First-principles data

aqueous oxidation of the Si-Sb bond of SiH2(OH)-SbH2 (a cluster model of antimony-doped silicon) by peracetic acid with HF, 3 additional explicit water molecules, 1 M preassociated etchant, single-step oxidation
functional: ωB97M-V/SMD//B3LYP-D4
remark: this method missed its lab check
Gibbs free energy of the reactant complex relative to the separated reactants at 25 °C: 19.6 kJ mol⁻¹
TS free energy vs. isolated reactants (Si-O and Sb-O made, Si-Sb and O-O broken, with 5 H transfers) at 25 °C: 76.4 kJ mol⁻¹
Gibbs free energy change from the separated reactants to the product complex at 25 °C: -438.7 kJ mol⁻¹

In(OH)2(H2O)-PH2 + H2O2 reaction in water (In–P bond oxidation, cluster model of InP), explicit solvation by 2 extra waters, 1 molar etchant, oxidation in more than one elementary step
functional: ωB97M-V/SMD//B3LYP-D4
remark: this method missed its lab check; includes the metal's uptake of water; the metal may hold too few waters
Gibbs free energy of the reactant complex relative to the separated reactants at 25 °C: -11.5 kJ mol⁻¹
Gibbs free energy of Int-1 referenced to reactants at infinite separation, bond whole, oxidant cleaved, no new group besides water on the metal, T = 25 °C: -316.1 kJ mol⁻¹
Gibbs energy of the second intermediate relative to the separated reactants (with the bond whole and a new group other than water on the metal after the oxidant has split, 25 °C): -324.2 kJ/mol
ΔG‡ of TS3 (step with 2 H transfers) with respect to the separated reactants at 25 °C: -295.6 kJ mol⁻¹
Gibbs energy of the third intermediate relative to the separated reactants (with the bond whole and a new group other than water on the metal after the oxidant has split, 25 °C): -321.4 kJ/mol
ΔG(TS4) vs. separated reactants (In-O formation, 25 °C): -310.1 kJ mol⁻¹

aqueous cleavage of the Si-As bond of SiH2(OH)-AsH2 (a cluster model of arsenic-doped silicon) by water (helped by H3PO4), with 3 extra water molecules treated explicitly, 1 mol L⁻¹ etchant, direct pathway involving no adduct
functional: ωB97M-V/C-PCM//B3LYP-D4
remark: this method missed its lab check
Gibbs free energy of the reactant complex relative to the separated reactants at 25 °C: 23.6 kJ mol⁻¹
G_rel of the first TS (H transfer) at 25 °C, referenced to the free reactants: 96.9 kJ mol⁻¹
intermediate Gibbs free energy w.r.t. reactants at infinite separation (unbroken bond, 25 °C): 92.9 kJ mol⁻¹
Gibbs energy of the second transition state relative to the separated reactants (Si-O forms, Si-As breaks and H transfer, 25 °C): 94.4 kJ/mol
Gibbs free energy change from the separated reactants to the product complex at 25 °C: -41.5 kJ mol⁻¹

combined attack of H3PO4(aq) and H3O⁺(aq) that cleaves the Si–N bond in silicon nitride modeled as the cluster Si(NH2)(OH)2-NH2, 3 additional explicit water molecules, 1 M preassociated etchant, associative pathway
functional: LC-ωPBE-D3(BJ)/SMD//B3LYP-D4
remark: this method missed its lab check
Gibbs free energy of the reactant complex relative to the separated reactants at 25 °C: -19.0 kJ mol⁻¹
first transition-state free energy referenced to the reactants at infinite separation (silicon–oxygen bond formation, 25 °C): -14.8 kJ mol⁻¹
Gibbs free energy change for forming the intermediate adduct from the separated reactants at 25 °C: -88.1 kJ mol⁻¹
Gibbs energy of the Si–N cleavage/H-transfer transition state TS2 at 25 °C relative to the reactants at infinite separation: -51.1 kJ mol⁻¹
Gibbs free energy change from the separated reactants to the product complex at 25 °C: -133.5 kJ mol⁻¹

Si-H bond cleavage in SiH2(GeH3)-H (SiGe cluster model) by aqueous NH2O⁻, associative attack at 1 molar etchant, with 3 more water molecules included explicitly
functional: PBE0-D3(BJ)/SMD//B3LYP-D4
remark: this method missed its lab check
Gibbs free energy of the reactant complex relative to the separated reactants at 25 °C: 29.4 kJ mol⁻¹
Gibbs free energy change for forming the intermediate adduct from the separated reactants at 25 °C: 7.1 kJ mol⁻¹
Gibbs free energy ΔG at 25 °C of the second transition state, in which the Si–H bond breaks and hydrogen is transferred, referenced to infinitely separated reactants: 69.0 kJ mol⁻¹
Gibbs free energy change from the separated reactants to the product complex at 25 °C: -41.8 kJ mol⁻¹

Hf–O bond cleavage in Hf(OH)3-OHf(OH)3 (a cluster model of HfO2) by F⁻ in aqueous solution, extra explicit waters: 6, etchant: 1 M, path: new group binds to the metal first
functional: PBE0-D3(BJ)/SMD//B3LYP-D4
remark: this method missed its lab check; includes the metal's uptake of water; the metal may hold too few waters; forms with a further bridge, which can be much lower, were left out
Gibbs free energy of the reactant complex relative to the separated reactants at 25 °C: -91.9 kJ mol⁻¹
first transition-state free energy referenced to the reactants at infinite separation (hafnium–fluorine bond formation, 25 °C): -60.3 kJ mol⁻¹
ΔG(separated reactants → intermediate) at 25 °C, with the bond still intact and a new ligand other than water on the metal: -119.7 kJ mol⁻¹
G(TS2) − G(separated reactants) for the Hf–O bond-breaking step at 25 °C: -69.0 kJ mol⁻¹
Gibbs free energy change from the separated reactants to the product complex at 25 °C: -108.8 kJ mol⁻¹

aqueous cleavage of the Si-N bond of Si(OSi(OH)3)(OH)2-NHSiH3 (a cluster model of nitride with silica on it) by two HF, 3 additional explicit water molecules, 1 M preassociated etchant, associative pathway
functional: ωB97M-V/C-PCM//B3LYP-D4
remark: this method missed its lab check
Gibbs free energy of the reactant complex relative to the separated reactants at 25 °C: 29.2 kJ mol⁻¹
ΔG‡(TS1) vs. separated reactants (Si–F formation + H transfer, 25 °C): 27.9 kJ mol⁻¹
Gibbs free energy change for forming the intermediate adduct from the separated reactants at 25 °C: -11.2 kJ mol⁻¹
G(TS2) − G(separated reactants) for the Si–N bond-breaking step at 25 °C: -2.9 kJ mol⁻¹
Gibbs free energy change from the separated reactants to the product complex at 25 °C: -52.2 kJ mol⁻¹

Si-Si scission by NH2O⁻(aq) (Si model cluster: SiH(SiH3)F-SiH3), associative attack at 1 molar etchant, with 3 more water molecules included explicitly
functional: LC-ωPBE-D3(BJ)/SMD//B3LYP-D4
remark: this method missed its lab check
Gibbs free energy of the reactant complex relative to the separated reactants at 25 °C: 22.3 kJ mol⁻¹
ΔG for forming the first intermediate, an adduct, from the separate reactants at 25 °C: -36.0 kJ mol⁻¹
free energy of intermediate 2, with the bond cleaved and a new group on the centre, relative to the isolated reactants at 25 °C: 21.6 kJ mol⁻¹
Gibbs free energy of TS3 (Si-O bond formation) relative to the separated reactants at 25 °C: 37.5 kJ mol⁻¹
relative free energy ΔG of the bond-cleaved intermediate Int3 bearing a new group on the centre at 25 °C (separated reactants taken as zero): 31.2 kJ mol⁻¹
Gibbs free energy change from the separated reactants to the product complex at 25 °C: -123.2 kJ mol⁻¹

Si-O bond breaking by HF2⁻(aq) in SiO2 modeled as a Si(OH)3-OSiH3 cluster, associative attack at 1 molar etchant, with 6 more water molecules included explicitly
functional: r²SCAN-D4/SMD//B3LYP-D4
remark: this method missed its lab check
Gibbs free energy of the reactant complex relative to the separated reactants at 25 °C: 3.2 kJ mol⁻¹
first transition-state free energy referenced to the reactants at infinite separation (silicon–fluorine bond formation, 25 °C): 45.8 kJ mol⁻¹
Gibbs free energy change for forming the intermediate adduct from the separated reactants at 25 °C: 24.9 kJ mol⁻¹
Gibbs energy of the Si–O cleavage/H-transfer transition state TS2 at 25 °C relative to the reactants at infinite separation: 45.3 kJ mol⁻¹
Gibbs free energy change from the separated reactants to the product complex at 25 °C: 7.1 kJ mol⁻¹

neutral-water cleavage of the Si-Si bond in SiF3-SiF3, a cluster model for silicon, in the aqueous phase, associative pathway in pure water, 3 extra explicit H2O
functional: LC-ωPBE-D3(BJ)/SMD//B3LYP-D4
remark: this method missed its lab check
Gibbs free energy of the reactant complex relative to the separated reactants at 25 °C: -4.2 kJ mol⁻¹
Gibbs energy of the first transition state relative to the separated reactants (2 Si-O bonds form, 25 °C): -1.4 kJ/mol
ΔG for forming the first intermediate, an adduct, from the separate reactants at 25 °C: -31.7 kJ mol⁻¹
Gibbs energy of the Si–O cleavage/H-transfer transition state TS2 at 25 °C relative to the reactants at infinite separation: -11.2 kJ mol⁻¹
Gibbs free energy of the second intermediate (adduct) relative to the separated reactants at 25 °C: -28.2 kJ mol⁻¹
ΔG(TS3) vs. separated reactants, Si–Si bond breaking, T = 25 °C: 39.4 kJ mol⁻¹

aqueous etch step in which water breaks the Si-H bond of SiH2(SiH3)-H (cluster model for silicon) with the aid of H3PO4, with 3 extra water molecules treated explicitly, 1 mol L⁻¹ etchant, direct pathway involving no adduct
functional: r²SCAN-D4/SMD//B3LYP-D4
remark: this method missed its lab check
Gibbs free energy of the reactant complex relative to the separated reactants at 25 °C: 32.9 kJ mol⁻¹
Gibbs free energy of activation for Si–O bond formation, Si–H bond cleavage and 3 H transfers at 25 °C relative to the separated reactants: 118.7 kJ mol⁻¹
Gibbs free energy change from the separated reactants to the product complex at 25 °C: -30.5 kJ mol⁻¹

In–N bond cleavage in In(OH)F(H2O)-NHIn(OH)2(H2O) (a cluster model of InN) by F⁻ in aqueous solution, extra explicit waters: 3, etchant: 1 M, path: new group binds to the metal first
functional: ωB97M-V/C-PCM//B3LYP-D4
remark: this method missed its lab check; includes the metal's uptake of water; the metal may hold too few waters; forms with a further bridge, which can be much lower, were left out
Gibbs free energy of the reactant complex relative to the separated reactants at 25 °C: -61.4 kJ mol⁻¹
ΔG‡ of the first step (concerted In–F formation and In–O cleavage) measured from the separated reactants at 25 °C: -36.3 kJ mol⁻¹
ΔG(separated reactants → intermediate) at 25 °C, with the bond still intact and a new ligand other than water on the metal: -72.5 kJ mol⁻¹
Gibbs free energy change from the separated reactants to the product complex at 25 °C: -82.8 kJ mol⁻¹